Simulation summary

1. Ga4AlN4As (R3m, rhombohedral): GGA-PBEsol formation energy -0.44 eV/atom
2. Zn2Mg2SeTe3 (R3m, rhombohedral): HSE lowest optical phonon at the zone centre (negative if imaginary) 32.54 cm⁻¹
3. In2AlAs3 (Cm, monoclinic): GGA-PBEsol bulk modulus 60 GPa
4. Hf3STe5 (P3m1, trigonal): r²SCAN+rVV10 bulk modulus 28 GPa